ZnHfN2 in P3m1, +3% uniaxial strain along [0001] | r²SCAN | mean lateral strain ε_lat -0.502 %
chalcopyrite CuAlSe2, +1.5% strain applied along the [110] axis | HSE06 | mean lateral strain ε_lat -0.437 %
tetragonal Mg3BN3 in P4/mmm, -1.2% strain applied along the [110] axis | r²SCAN | mean lateral strain ε_lat 0.377 %
tetragonal BeS in P42/mnm, +0.5% strain applied along the [001] axis | r²SCAN | mean lateral strain ε_lat -0.128 %
CdInPS in R3m, +1.2% uniaxial strain along [0001] | r²SCAN | mean lateral strain ε_lat -0.311 %
t-ZrO2, -1% strain applied along the [001] axis | r²SCAN | mean lateral strain ε_lat 0.107 %
rhombohedral GdGa3O6 in R3, +2.4% strain applied along the [0001] axis | PBEsol | mean lateral strain ε_lat -0.498 %
RbInO2 in R-3m, +1.5% uniaxial strain along [0001] | r²SCAN | mean lateral strain ε_lat -0.260 %
tetragonal Ga2Se2Te in I41md, -0.5% strain applied along the [001] axis | r²SCAN | mean lateral strain ε_lat 0.081 %
tetragonal In2SnS in I-42d, +0.75% strain applied along the [110] axis | r²SCAN | mean lateral strain ε_lat -0.215 %
tetragonal SrCuSeF in P4/nmm, +2% strain applied along the [110] axis | HSE06 | mean lateral strain ε_lat -0.692 %
tetragonal CoCu5 in P4/mmm, +1.5% strain applied along the [001] axis | r²SCAN | mean lateral strain ε_lat -0.535 %
rhombohedral KLaS2 in R-3m, +1.5% strain applied along the [1-100] axis | r²SCAN | mean lateral strain ε_lat -0.400 %
TaPt2S3Se3 in P3m1, -0.8% uniaxial strain along [1-100] | r2SCAN+D3(BJ) | mean lateral strain ε_lat 0.319 %
hexagonal ScAuGe in P63mc, -0.5% strain applied along the [11-20] axis | PBEsol | mean lateral strain ε_lat 0.183 %
trigonal Ca2YS3 in P-3m1, +3% strain applied along the [0001] axis | r²SCAN | mean lateral strain ε_lat -0.767 %